Crystal; Case; Method; Remark; Result
free-standing (100) slab of nonpolar orthorhombic (Pbcn) Hf₀.₅Zr₀.₅O₂ with 6 cation layers; Miller indices referred to a 4.9 × 5.7 × 5.2 Å cell, alternating Hf and Zr planes, clean surface; r2SCAN+rVV10; "not checked against measurements; the k-mesh can miss a band edge"; electron affinity from the bulk CBM, averaged over both surfaces 2.74 eV
antipolar Pbca ZrO₂ (100) slab in vacuum (3 cation layers); indexed with a = 10.1 Å, b = 5.3 Å, c = 5.1 Å, no adsorbates; r2SCAN+rVV10; "not checked against measurements; it may have no barrier to the lower form; only metastable; the k-mesh can miss a band edge"; "electron affinity (E_vac − bulk E_C), higher-E_vac face 3.57 eV; electron affinity E_vac − E_C (bulk E_C, lower of the two faces' vacuum levels) 3.23 eV"
free-standing (110) slab of monoclinic (P21/c) HfO₂ with 8 cation layers; 38 Å² surface cell, 1 O swapped for NH on each of the top and bottom faces; HSE06 on r2SCAN+rVV10 geometries; "not checked against measurements; sensitive to the arrangement of H; the k-mesh can miss a band edge"; electron affinity from the bulk CBM, averaged over both surfaces 0.91 eV
free-standing TiO₂(001) thin film (rutile, P42/mnm, 3 cation layers); unpassivated, symmetry enforced; one-shot HSE06 on r2SCAN+rVV10 orbitals and geometries; "not checked against measurements; one-shot gaps come out too wide in this compound; keeps its phase only while its symmetry is held; the k-mesh can miss a band edge"; electron affinity from the bulk CBM, averaged over both surfaces 2.69 eV